With HSEsol, we obtain for a sheet of BiSbS3 (two layers, turned 180°, S over S) a calculated minimum direct band gap of 1.337 eV.
With PET-OMAD-S (machine-learned potential), we obtain for AuSb4 (Ccce) an average volume per atom of 26.0 Å³ per atom.
Calculations on InGaScN<sub>3</sub> (Pc) (superlattice period 2 + 2) with SevenNet-l3i5+D3(BJ) (machine-learned potential) yield a bulk modulus B<sub>0</sub> of 149 GPa.
With r2SCAN+D3(BJ), we obtain for WTiSe<sub>4</sub> (P-6m2) a ΔE<sub>f</sub> of -0.87 eV atom⁻¹.
Calculations on Ni<sub>4</sub>PtPdCo<sub>2</sub> (P2/m) (superlattice period 1 + 1) with GGA-PBEsol yield an avg. distance from Pt to its 12 NNs of 2.548 Å and an avg. distance from Pd to its 12 NNs of 2.546 Å.
With GFN1-xTB (tight binding), we obtain for GaInP<sub>2</sub> (P-4m2) an average volume per atom of 24.1 Å³ per atom.
With GGA-PBE, we obtain for Sb<sub>3</sub>AlAs<sub>4</sub> (Pmm2) an average volume per atom of 25.4 Å³ per atom.
Calculations on Hf<sub>2</sub>SeTe<sub>3</sub> (P3m1) with PBE+D3(BJ) yield a density of electronic states g(E) within roughly 0.4 eV on either side of the Fermi level of 0.264 states/eV per atom.